Relaxed structures from a DFT study of an O vacancy near the interface of Al2O3 on Al0.25Ga0.75N(0001)

They can include metastable forms and reference structures, such as a clean host or a free molecule. Learned potentials proposed many of the starting structures, and made any amorphous part.

A reaction's end (Al71Ga56H6N75O78), relaxed in r2SCAN:
286
Lattice="11.4785 0 0 -0.4415 11.47 0 -0.3357 -0.4538 23.5157" pbc="T T T"
N 3.491 0.878 0.016
N 5.577 3.173 0.039
N 2.529 3.991 0.124
N 10.95 4.791 0.118
N 7.846 5.491 0.068
N 0.798 10.089 0.066
N 0.355 1.678 0.198
N 8.723 2.394 0.151
N 4.712 6.285 0.196
N 6.92 8.591 0.185
N 6.535 0.16 0.316
N 1.735 7.076 0.278
N 10.04 7.84 0.327
N 3.948 9.325 0.261
N 9.111 10.918 0.327
Al 5.173 1.454 0.728
Ga 2.181 2.172 0.725
Ga 7.349 3.716 0.687
Ga 10.474 3.002 0.751
Ga 4.322 4.461 0.764
Ga 1.221 5.249 0.806
Ga 9.571 5.997 0.812
Ga 6.538 6.76 0.778
Al 3.488 7.567 0.844
Ga 2.563 10.619 0.763
Ga 10.952 11.336 0.808
Al 8.281 0.716 0.881
Ga 0.354 8.348 0.852
Ga 8.665 9.088 0.9
Al 5.666 9.833 0.863
N 5.167 1.39 2.673
N 2.149 2.165 2.701
N 10.512 2.967 2.705
N 7.394 3.723 2.687
N 4.312 4.487 2.725
N 6.519 6.796 2.735
N 3.395 7.556 2.732
N 5.658 9.89 2.749
N 2.548 10.666 2.724
N 8.236 0.681 2.76
N 1.237 5.301 2.758
N 9.609 6.011 2.766
N 0.391 8.304 2.794
N 8.721 9.088 2.817
N 10.944 11.369 2.751
Al 6.499 0.182 3.341
Al 3.44 0.929 3.337
Ga 5.635 3.191 3.32
Ga 2.545 3.973 3.342
Ga 3.866 9.361 3.347
Ga 0.362 1.696 3.354
Ga 8.731 2.473 3.354
Ga 10.947 4.744 3.38
Ga 7.828 5.499 3.357
Ga 4.749 6.28 3.352
Al 1.68 7.042 3.374
Ga 10.066 7.804 3.382
Ga 6.948 8.576 3.405
Ga 0.804 10.113 3.397
Ga 9.159 10.89 3.393
N 6.518 0.178 5.242
N 3.403 0.896 5.255
N 0.31 1.722 5.314
N 8.782 2.475 5.314
N 5.643 3.212 5.28
N 2.542 3.975 5.296
N 10.926 4.704 5.34
N 7.809 5.542 5.312
N 4.793 6.313 5.31
N 1.663 7.035 5.273
N 10.032 7.837 5.334
N 3.837 9.386 5.299
N 0.824 10.126 5.344
N 9.168 10.838 5.347
N 6.986 8.56 5.357
Ga 8.281 0.68 5.926
Ga 5.174 1.428 5.904
Ga 2.097 2.191 5.945
Al 10.502 2.958 5.948
Ga 7.413 3.732 5.918
Ga 4.318 4.505 5.89
Ga 1.221 5.254 5.949
Ga 9.604 6.023 5.919
Al 6.528 6.804 5.908
Ga 3.427 7.58 5.915
Ga 0.345 8.326 5.935
Al 8.731 9.084 5.929
Ga 5.629 9.867 5.915
Al 2.55 10.632 5.925
Ga 11.387 -0.082 5.959
N 4.27 4.495 7.832
N 6.534 6.806 7.796
N 8.75 9.098 7.825
N 2.568 10.61 7.826
N -0.059 -0.047 7.918
N 8.282 0.708 7.887
N 5.16 1.445 7.855
N 2.058 2.231 7.925
N 10.497 2.907 7.861
N 7.44 3.699 7.873
N 1.252 5.227 7.925
N 9.618 6.011 7.862
N 3.432 7.625 7.867
N 0.347 8.317 7.885
N 5.582 9.876 7.865
Ga 5.629 3.236 8.44
Ga 4.758 6.3 8.412
Ga 6.958 8.617 8.438
Ga 6.5 0.192 8.508
Ga 3.396 0.925 8.513
Al 0.331 1.693 8.54
Al 8.75 2.45 8.467
Al 2.571 3.974 8.481
Ga 10.91 4.722 8.509
Ga 7.841 5.523 8.469
Ga 1.679 7.054 8.504
Ga 10.056 7.792 8.502
Al 3.854 9.379 8.475
Ga 0.809 10.099 8.53
Ga 9.192 10.886 8.494
N 4.767 6.282 10.33
N 8.78 2.468 10.354
N 5.606 3.271 10.377
N 2.651 3.99 10.393
N 7.816 5.536 10.419
N 10.057 7.761 10.449
N 6.931 8.694 10.373
N 3.85 9.416 10.375
N 9.211 10.884 10.44
N 6.457 0.203 10.475
N 3.367 0.898 10.485
N 0.303 1.69 10.492
N 10.882 4.702 10.483
N 1.692 7.037 10.477
N 0.851 10.056 10.496
Ga 7.407 3.716 10.92
Ga 1.238 5.213 10.905
Ga 5.122 1.519 11.042
Al 4.385 4.566 10.982
Ga 6.503 6.86 10.959
Ga 3.493 7.595 10.981
Ga 8.738 9.106 10.982
Al 5.592 9.902 10.997
Ga 8.28 0.683 11.066
Ga 2.084 2.24 11.067
Al 10.462 2.938 11.052
Ga 0.338 8.267 11.126
Al 2.552 10.608 11.116
Ga -0.062 -0.171 11.163
Ga 9.543 6.01 11.18
H 8.322 0.678 12.6
O 4.752 4.764 12.736
O 1.176 5.04 12.741
O 6.601 7.32 12.729
O 5.332 9.87 12.738
O 7.343 3.372 12.757
O 3.861 7.443 12.785
O 9.039 8.963 12.809
O 4.735 2.045 12.861
O 10.415 3.002 12.878
O 2.595 10.809 12.914
O 1.873 2.459 12.985
O 9.02 6.099 13.017
O 0.22 7.919 13.028
O -0.246 10.753 12.974
Al 5.699 3.404 13.625
Al 8.155 7.632 13.565
Al 8.771 2.863 13.747
Al 0.521 3.602 13.686
Al 5.311 8.251 13.702
Al 3.978 5.992 13.821
Al 0.848 6.423 13.819
Al 4.165 10.688 13.834
Al 10.534 9.255 13.87
Al 3.318 2.215 13.994
Al 1.586 -0.231 14.181
O 8.67 1.293 14.618
O -0.342 5.355 14.628
O 2.422 6.18 14.704
O 5.52 0.372 14.814
O 4.139 3.6 14.841
Al 9.344 5.701 14.821
O 6.947 8.552 14.757
O 5.113 6.741 14.913
O 4.199 9.257 14.87
O 3.062 0.758 15.01
O 0.395 0.866 15.006
O 9.537 7.599 14.991
O 6.663 2.911 15.098
O 9.018 3.954 15.061
H 0.594 7.82 15.141
O 9.473 10.2 15.092
O 0.806 9.785 15.163
Al 10.145 0.461 15.252
Al 7.019 1.082 15.428
O 0.898 3.368 15.414
O 7.529 5.85 15.574
H 0.451 7.245 15.624
Al 7.994 9.545 15.826
Al 6.493 7.233 16.02
Al 7.492 4.13 16.194
Al 4.481 0.735 16.353
Al -0.054 4.738 16.358
O 7.282 11.023 16.394
Al 0.556 1.925 16.541
Al 2.439 6.445 16.487
Al 4.357 3.875 16.594
Al 3.897 8.94 16.557
O 10.31 1.263 16.788
O 9.796 5.711 16.826
Al 0.99 9.164 16.781
Al 9.605 7.489 16.92
O 6.127 1.313 17.035
O 0.841 6.077 16.993
O 7.96 8.198 16.999
O 3.819 2.276 17.13
O 5.277 7.925 17.22
O 5.94 4.409 17.25
O 3.306 5.131 17.327
O 10.803 8.778 17.291
O 3.914 10.622 17.278
O -0.204 3.393 17.551
O 8.505 3.707 17.666
Al 7.162 0.283 17.924
O 1.511 1.291 17.962
Al 9.615 2.377 17.952
O 1.583 9.775 18.371
Al 9.088 5.243 18.557
O 8.481 1.105 18.653
Al 3.289 2.232 18.814
O 9.718 7.129 18.873
Al 5.063 7.567 18.944
Al 10.272 9.192 18.981
Al 1.524 -0.089 19.096
Al 5.897 4.538 19.07
O 5.893 10.692 19.07
O 2.107 3.572 19.209
O 8.68 10.018 19.21
Al 4.076 10.552 19.189
O -0.628 10.907 19.178
Al 0.279 3.356 19.337
Al 2.93 5.205 19.25
O 4.658 5.909 19.347
O 3.73 8.71 19.256
O 1.698 6.55 19.409
O 3.397 0.516 19.458
O 10.561 2.05 19.482
O 4.795 3.177 19.538
O 10.648 4.84 19.49
Al 9.846 0.379 19.558
O 7.539 5.118 19.578
Al 1.944 8.345 19.557
Al -0.178 6.565 19.695
Al 7.102 9.596 19.713
O 6.492 8.002 19.802
O 0.12 8.419 19.958
O 1.581 -0.35 21.016
O 6.71 1.974 21.224
O 0.543 3.518 21.22
O 3.046 5.014 21.181
O 3.98 10.518 21.183
O 9.294 0.518 21.289
O 3.401 2.187 21.428
Al 5.225 2.838 21.425
O 5.8 4.662 21.423
O 2.044 8.586 21.366
Al 3.183 0.364 21.549
O 8.933 3.756 21.473
Al 7.592 5.04 21.515
O 10.81 6.278 21.459
O 7.225 9.672 21.488
O 8.013 6.839 21.606
O 4.818 7.556 21.601
O 10.015 9.19 21.618
Al 0.467 9.517 21.635
Al 10.59 4.455 21.72
Al 8.331 2.026 21.768
Al 2.235 3.538 21.758
Al 4.47 5.803 21.837
Al 6.619 7.988 21.753
Al 3.67 8.919 21.914
Al 9.624 7.452 22.015
Al 8.738 10.388 22.024
H 0.012 1.202 22.692
H 6.228 -0.311 22.806
H 1.364 6.644 22.772

A reaction's end (Al71Ga56H6N75O78), relaxed in r2SCAN:
286
Lattice="11.4785 0 0 -0.4415 11.47 0 -0.3357 -0.4538 23.5157" pbc="T T T"
N 3.488 0.873 0.009
N 5.577 3.166 0.037
N 0.801 10.084 0.049
N 2.534 3.982 0.117
N 10.955 4.788 0.099
N 7.847 5.482 0.073
N 0.357 1.674 0.195
N 8.727 2.388 0.156
N 4.713 6.28 0.194
N 6.921 8.578 0.192
N 6.538 0.154 0.318
N 1.741 7.073 0.27
N 10.048 7.833 0.308
N 3.952 9.323 0.257
N 9.119 10.905 0.324
Al 5.173 1.446 0.724
Ga 2.181 2.167 0.723
Ga 10.479 3.003 0.744
Ga 7.352 3.706 0.689
Ga 4.322 4.457 0.763
Ga 1.223 5.244 0.793
Ga 9.579 5.991 0.802
Ga 6.538 6.749 0.781
Al 3.491 7.563 0.839
Ga 0.358 8.343 0.841
Ga 2.563 10.613 0.758
Ga 10.957 11.33 0.801
Al 8.289 0.707 0.877
Ga 8.673 9.075 0.893
Al 5.669 9.827 0.863
N 5.169 1.387 2.67
N 2.152 2.163 2.699
N 10.515 2.966 2.701
N 7.395 3.72 2.688
N 4.314 4.485 2.724
N 6.52 6.791 2.738
N 3.398 7.553 2.729
N 5.66 9.887 2.749
N 2.55 10.663 2.72
N 10.948 11.367 2.747
N 8.24 0.676 2.758
N 1.24 5.299 2.75
N 9.612 6.008 2.759
N 0.394 8.301 2.786
N 8.725 9.082 2.812
Al 6.501 0.179 3.338
Al 3.442 0.927 3.336
Ga 8.735 2.47 3.35
Ga 5.635 3.189 3.32
Ga 2.547 3.972 3.34
Ga 3.868 9.357 3.346
Ga 0.364 1.695 3.351
Ga 10.951 4.743 3.376
Ga 7.832 5.497 3.356
Ga 4.75 6.278 3.354
Al 1.683 7.04 3.369
Ga 10.07 7.8 3.378
Ga 6.951 8.573 3.403
Ga 0.807 10.109 3.393
Ga 9.163 10.884 3.388
N 6.519 0.178 5.24
N 3.405 0.897 5.255
N 0.313 1.724 5.312
N 8.783 2.477 5.311
N 5.643 3.215 5.281
N 2.543 3.978 5.296
N 10.929 4.706 5.338
N 7.811 5.544 5.312
N 4.794 6.314 5.313
N 1.666 7.034 5.27
N 10.036 7.837 5.331
N 3.838 9.384 5.299
N 0.827 10.125 5.341
N 9.171 10.838 5.343
N 6.988 8.56 5.356
Ga 8.282 0.681 5.921
Ga 5.176 1.43 5.903
Ga 2.1 2.195 5.944
Al 10.503 2.961 5.945
Ga 7.415 3.734 5.917
Ga 4.318 4.507 5.895
Ga 9.607 6.025 5.919
Al 6.529 6.805 5.91
Ga 3.427 7.58 5.919
Ga 0.348 8.324 5.934
Al 8.734 9.083 5.926
Ga 5.631 9.867 5.915
Al 2.553 10.632 5.923
Ga 11.39 -0.081 5.954
Ga 1.223 5.256 5.95
N 4.269 4.502 7.84
N 6.534 6.811 7.8
N 8.752 9.098 7.823
N 2.573 10.612 7.825
N -0.055 -0.043 7.913
N 8.281 0.713 7.881
N 5.164 1.452 7.856
N 2.063 2.24 7.927
N 10.496 2.914 7.858
N 7.44 3.706 7.874
N 1.252 5.233 7.928
N 9.621 6.016 7.863
N 3.43 7.627 7.875
N 0.351 8.317 7.885
N 5.583 9.878 7.866
Ga 5.629 3.244 8.444
Ga 4.759 6.306 8.423
Ga 6.961 8.622 8.443
Ga 6.501 0.194 8.507
Ga 3.4 0.929 8.507
Al 0.332 1.702 8.53
Al 8.748 2.454 8.464
Al 2.57 3.985 8.492
Ga 10.912 4.728 8.513
Ga 7.844 5.53 8.471
Ga 1.678 7.055 8.52
Ga 10.061 7.797 8.505
Al 3.856 9.38 8.48
Ga 0.812 10.098 8.524
Ga 9.191 10.889 8.481
N 4.769 6.292 10.344
N 8.776 2.472 10.352
N 5.605 3.285 10.384
N 2.646 4.006 10.414
N 7.819 5.548 10.421
N 6.934 8.706 10.379
N 3.851 9.417 10.383
N 9.209 10.893 10.421
N 6.455 0.206 10.475
N 3.375 0.904 10.481
N 0.306 1.708 10.479
N 10.879 4.71 10.487
N 1.689 7.036 10.501
N 10.066 7.768 10.452
N 0.854 10.059 10.486
Ga 7.41 3.729 10.918
Ga 1.224 5.217 10.949
Ga 5.131 1.527 11.039
Ga 2.092 2.241 11.045
Al 10.456 2.946 11.044
Al 4.386 4.579 11.001
Ga 6.508 6.872 10.967
Ga 3.492 7.599 11.001
Ga 8.748 9.117 10.983
Al 5.59 9.908 11.01
Ga -0.065 -0.154 11.124
Ga 8.28 0.685 11.064
Ga 0.34 8.275 11.148
Al 2.55 10.615 11.111
Ga 9.544 6.023 11.189
H 8.315 0.662 12.595
O 6.608 7.341 12.734
O 7.356 3.413 12.76
O 4.738 4.782 12.762
O 1.096 5.032 12.796
O 3.845 7.448 12.812
O 9.072 8.98 12.803
O 5.308 9.875 12.755
O 4.766 2.056 12.86
O 10.417 3.001 12.873
O -0.257 10.816 12.92
O 2.583 10.83 12.909
O 1.905 2.434 12.98
O 9.034 6.128 13.025
O 0.238 7.947 13.065
Al 5.714 3.43 13.631
Al 8.168 7.673 13.569
Al 0.549 3.509 13.661
Al 5.312 8.255 13.715
Al 8.773 2.899 13.761
Al 4.139 10.697 13.849
Al 3.966 6.01 13.866
Al 0.832 6.456 13.867
Al 10.584 9.317 13.872
Al 3.358 2.203 13.989
Al 1.551 -0.165 14.133
O 8.652 1.317 14.599
O 2.397 6.173 14.748
O 5.506 0.384 14.824
O -0.355 5.562 14.784
Al 9.327 5.75 14.834
O 6.933 8.574 14.76
O 0.353 0.945 14.933
O 4.151 3.587 14.853
O 5.115 6.769 14.932
O 4.16 9.265 14.896
O 3.053 0.762 15.008
O 9.466 7.635 15.032
O 9.442 10.235 15.042
O 6.689 2.929 15.093
O 9.072 3.98 15.078
O 0.652 9.858 15.072
Al 10.12 0.482 15.213
Al 7.02 1.087 15.425
O 0.818 3.407 15.403
O 7.515 5.835 15.555
Al 8.018 9.534 15.83
Al 6.514 7.233 16.027
H 1.039 7.707 16.027
Al 7.506 4.132 16.211
Al 4.487 0.762 16.368
Al -0.159 4.721 16.393
O 7.271 11.011 16.39
Al 0.513 1.925 16.518
Al 2.233 6.333 16.523
Al 4.358 3.885 16.604
Al 4.101 9.019 16.604
Al 0.688 9.152 16.652
O 10.281 1.223 16.774
O 9.718 5.714 16.891
H 2.944 7.843 16.949
O 6.146 1.33 17.035
Al 9.531 7.483 16.966
O 7.903 8.188 17.018
O 3.827 2.283 17.151
O 5.944 4.41 17.258
O 3.308 5.135 17.317
O 0.795 5.826 17.306
O 5.359 7.947 17.26
O 10.565 8.888 17.3
O 3.967 10.653 17.3
O -0.264 3.338 17.552
O 8.49 3.672 17.685
Al 7.175 0.283 17.92
O 1.48 1.233 17.876
Al 9.612 2.342 17.958
O 1.543 9.683 18.176
Al 9.075 5.212 18.592
O 8.487 1.087 18.673
Al 3.336 2.236 18.849
O 9.72 7.134 18.915
Al 1.525 -0.143 18.992
Al 5.069 7.566 18.968
Al 10.224 9.171 19.041
Al 5.903 4.535 19.074
O 5.907 10.715 19.089
O 2.114 3.543 19.196
Al 2.929 5.198 19.229
O 3.741 8.747 19.237
Al 4.111 10.576 19.223
O -0.624 10.877 19.189
Al 0.28 3.331 19.324
O 4.665 5.903 19.344
O 8.662 10.031 19.269
O 3.382 0.493 19.415
O 1.768 6.579 19.445
O 10.572 2.021 19.492
O 4.822 3.164 19.549
O 10.637 4.807 19.517
Al 1.952 8.366 19.519
Al 9.859 0.363 19.576
O 7.535 5.112 19.595
Al -0.133 6.538 19.637
O 6.493 8.009 19.829
Al 7.086 9.609 19.75
O 0.147 8.417 19.92
O 1.602 -0.384 20.968
O 6.717 1.96 21.235
O 0.552 3.498 21.211
O 3.057 4.985 21.17
O 3.995 10.529 21.184
O 9.305 0.513 21.306
O 2.06 8.597 21.343
O 3.404 2.166 21.402
Al 5.237 2.83 21.442
O 5.801 4.655 21.433
O 10.848 6.278 21.434
Al 3.168 0.35 21.544
O 8.933 3.749 21.476
Al 7.593 5.03 21.532
O 7.214 9.671 21.522
O 8.02 6.827 21.612
O 4.814 7.549 21.596
O 10.022 9.175 21.584
Al 0.48 9.506 21.61
Al 2.239 3.521 21.75
Al 10.6 4.455 21.682
Al 8.34 2.018 21.772
Al 4.466 5.793 21.833
Al 6.623 7.976 21.766
Al 3.675 8.919 21.91
Al 9.644 7.431 21.99
Al 8.746 10.374 22.02
H 0.012 1.201 22.688
H 6.234 -0.318 22.808
H 1.366 6.639 22.764

A reaction's end (Al71Ga56H6N75O78), relaxed in r2SCAN:
286
Lattice="11.4785 0 0 -0.4415 11.47 0 -0.3357 -0.4538 23.5157" pbc="T T T"
N 3.482 0.879 0.023
N 5.566 3.174 0.038
N 2.51 3.995 0.103
N 7.821 5.489 0.063
N 0.786 10.082 0.076
N 0.34 1.676 0.2
N 8.708 2.396 0.152
N 10.929 4.788 0.163
N 4.692 6.28 0.203
N 6.904 8.591 0.18
N 6.522 0.16 0.316
N 1.719 7.072 0.281
N 10.022 7.836 0.324
N 3.938 9.32 0.262
N 9.095 10.921 0.323
Al 5.162 1.454 0.726
Ga 2.17 2.174 0.714
Ga 7.331 3.713 0.689
Ga 10.459 2.99 0.765
Ga 4.301 4.452 0.759
Ga 1.215 5.245 0.814
Ga 9.545 6.002 0.823
Ga 6.519 6.763 0.775
Al 3.471 7.568 0.847
Ga 2.554 10.616 0.76
Ga 10.94 11.331 0.804
Al 8.268 0.715 0.878
Ga 0.336 8.343 0.852
Ga 8.65 9.09 0.892
Al 5.652 9.832 0.86
N 5.16 1.387 2.673
N 2.14 2.162 2.697
N 10.501 2.96 2.715
N 7.385 3.721 2.689
N 4.301 4.482 2.724
N 6.508 6.791 2.733
N 3.384 7.55 2.735
N 5.649 9.886 2.748
N 2.54 10.661 2.725
N 10.935 11.364 2.749
N 8.227 0.678 2.758
N 1.228 5.295 2.765
N 9.594 6.008 2.773
N 0.38 8.296 2.795
N 8.711 9.085 2.812
Al 6.491 0.178 3.338
Al 3.431 0.925 3.332
Ga 5.625 3.188 3.318
Ga 2.537 3.966 3.345
Ga 4.738 6.274 3.349
Ga 3.857 9.356 3.344
Ga 0.356 1.689 3.353
Ga 8.72 2.468 3.355
Ga 10.937 4.739 3.38
Ga 7.814 5.495 3.361
Al 1.67 7.036 3.376
Ga 10.055 7.802 3.381
Ga 6.94 8.572 3.402
Ga 0.795 10.106 3.391
Ga 9.15 10.886 3.388
N 6.515 0.171 5.239
N 3.399 0.889 5.253
N 0.307 1.715 5.314
N 8.776 2.469 5.314
N 5.639 3.208 5.28
N 2.538 3.968 5.3
N 10.92 4.697 5.342
N 7.802 5.536 5.316
N 4.788 6.305 5.31
N 1.658 7.025 5.275
N 10.028 7.83 5.333
N 3.832 9.375 5.298
N 0.818 10.117 5.34
N 9.165 10.831 5.343
N 6.983 8.552 5.355
Ga 8.279 0.674 5.921
Ga 5.172 1.423 5.896
Ga 2.094 2.184 5.943
Al 10.498 2.949 5.945
Ga 7.41 3.724 5.92
Ga 4.314 4.498 5.891
Ga 1.216 5.245 5.95
Ga 9.599 6.018 5.918
Al 6.522 6.797 5.91
Ga 3.422 7.569 5.915
Ga 0.342 8.316 5.933
Al 8.729 9.078 5.925
Ga 5.627 9.859 5.906
Al 2.545 10.622 5.917
Ga 11.384 -0.09 5.955
N 5.166 1.439 7.847
N 4.271 4.486 7.837
N 6.531 6.798 7.8
N 8.755 9.09 7.821
N 2.567 10.595 7.818
N -0.056 -0.058 7.914
N 8.287 0.702 7.88
N 2.062 2.221 7.925
N 10.497 2.895 7.858
N 7.444 3.691 7.878
N 1.249 5.214 7.929
N 9.616 6.005 7.862
N 3.43 7.608 7.87
N 0.349 8.302 7.883
N 5.584 9.866 7.854
Ga 5.633 3.228 8.44
Ga 4.758 6.289 8.419
Ga 6.963 8.613 8.432
Ga 6.506 0.181 8.492
Ga 3.404 0.909 8.492
Al 0.332 1.683 8.535
Al 8.753 2.438 8.472
Al 2.574 3.964 8.482
Ga 10.903 4.71 8.502
Ga 7.841 5.517 8.468
Ga 1.676 7.038 8.512
Ga 10.06 7.786 8.502
Al 3.857 9.364 8.461
Ga 0.807 10.082 8.527
Ga 9.194 10.879 8.487
N 4.772 6.267 10.344
N 8.79 2.454 10.366
N 5.618 3.262 10.382
N 2.658 3.976 10.402
N 7.816 5.532 10.421
N 6.944 8.697 10.366
N 3.858 9.396 10.355
N 9.217 10.883 10.429
N 6.473 0.191 10.45
N 3.39 0.873 10.46
N 0.316 1.683 10.489
N 10.866 4.687 10.473
N 1.69 7.006 10.493
N 10.07 7.756 10.451
N 0.849 10.031 10.491
Ga 7.42 3.709 10.921
Ga 1.222 5.179 10.907
Ga 5.146 1.495 11.013
Ga 2.112 2.205 11.026
Al 4.395 4.549 10.995
Ga 6.509 6.867 10.951
Ga 3.492 7.585 10.973
Ga 8.757 9.109 10.985
Al 5.594 9.9 10.984
Ga 8.285 0.666 11.073
Al 10.474 2.925 11.06
Al 2.556 10.582 11.085
Ga -0.059 -0.185 11.159
Ga 9.545 6.013 11.165
Ga 0.346 8.244 11.161
H 8.299 0.638 12.608
O 1.036 4.922 12.733
O 6.599 7.369 12.709
O 5.314 9.915 12.719
O 4.805 1.992 12.839
O 7.386 3.39 12.77
O 4.758 4.731 12.768
O 3.852 7.472 12.781
O 9.09 8.983 12.806
O 10.466 2.95 12.911
O 2.57 10.767 12.867
O 1.965 2.358 12.96
O 9.016 6.147 13.007
O -0.27 10.775 12.964
O 0.264 7.852 13.066
Al 8.146 7.702 13.542
Al 5.731 3.379 13.627
Al 0.641 3.414 13.661
Al 5.311 8.312 13.695
Al 8.813 2.909 13.774
Al 4.04 6.036 13.793
Al 0.855 6.336 13.806
Al 4.132 10.73 13.834
Al 3.402 2.085 13.983
Al 10.578 9.225 13.968
Al 1.123 11.183 14.135
O 8.711 1.346 14.633
O 2.456 5.911 14.591
O 6.964 8.609 14.732
O 5.575 0.39 14.809
O -0.351 5.454 14.758
Al 9.335 5.791 14.77
O 3.129 0.584 14.944
O 4.217 3.415 14.893
O 5.156 6.788 14.872
O 4.221 9.296 14.855
O 0.44 0.982 14.956
O 9.574 7.663 14.993
O 6.724 2.97 15.114
O 9.09 4.025 15.081
O 0.614 9.743 15.094
O 9.44 10.249 15.088
Al 10.186 0.487 15.228
Al 7.065 1.115 15.434
O 1.264 3.436 15.396
O 7.549 5.909 15.563
Al 7.967 9.616 15.821
Al 6.483 7.301 16.006
Al 2.211 4.944 16.073
Al 7.56 4.197 16.212
Al 4.547 0.619 16.349
O 7.258 11.075 16.41
Al -0.325 4.874 16.488
Al 3.767 8.985 16.522
Al 0.597 1.927 16.571
Al 4.648 3.513 16.649
Al 1.118 9.148 16.725
O 10.355 1.225 16.793
H 3.535 6.606 16.833
H 2.927 7.06 16.813
O 9.724 5.834 16.911
Al 9.6 7.603 16.916
O 6.164 1.401 17.017
O 1.024 5.775 16.98
O 7.953 8.27 16.989
O 3.826 2.035 17.137
O 5.264 8.012 17.176
O 6.05 4.376 17.29
O 3.367 4.562 17.316
O 10.875 8.771 17.316
O 3.999 10.624 17.33
O -0.219 3.373 17.452
O 8.575 3.754 17.666
Al 7.134 0.323 17.946
Al 9.618 2.368 17.927
O 1.509 1.307 18
O 1.569 9.808 18.451
O 8.477 1.132 18.641
Al 9.05 5.312 18.622
Al 3.227 2.199 18.789
O 9.694 7.193 18.944
Al 5.041 7.59 18.877
Al 10.295 9.207 18.995
Al 1.514 -0.092 19.146
Al 5.86 4.562 19.1
O 5.896 10.733 19.109
Al 2.888 5.179 19.161
O 4.598 5.918 19.198
O 8.679 10.034 19.206
Al 4.063 10.548 19.21
O -0.64 10.93 19.216
Al 0.24 3.385 19.346
O 2.053 3.537 19.278
O 3.722 8.707 19.273
O 10.662 4.881 19.401
O 1.668 6.554 19.382
O 3.374 0.516 19.512
O 10.551 2.072 19.458
O 4.765 3.168 19.504
Al 9.828 0.39 19.559
O 7.514 5.134 19.599
Al 1.933 8.354 19.554
Al -0.184 6.588 19.726
Al 7.098 9.592 19.693
O 6.462 8.003 19.776
O 0.114 8.429 20.009
O 1.558 -0.337 21.067
O 3.032 5.026 21.145
O 6.701 2.014 21.212
O 0.491 3.541 21.236
O 3.978 10.516 21.202
O 9.271 0.532 21.285
O 3.395 2.199 21.448
Al 5.192 2.84 21.399
O 5.759 4.682 21.374
O 2.038 8.578 21.378
O 8.925 3.771 21.476
Al 7.566 5.045 21.526
O 10.772 6.252 21.468
O 7.215 9.663 21.474
Al 3.175 0.368 21.551
O 7.987 6.839 21.608
O 4.805 7.54 21.598
O 9.995 9.194 21.636
Al 0.461 9.512 21.644
Al 2.211 3.552 21.715
Al 6.596 7.987 21.736
Al 8.316 2.038 21.77
Al 10.567 4.455 21.797
Al 4.429 5.805 21.853
Al 3.662 8.911 21.909
Al 9.599 7.456 22.008
Al 8.72 10.392 22.015
H -0.003 1.199 22.694
H 6.21 -0.318 22.805
H 1.355 6.641 22.775
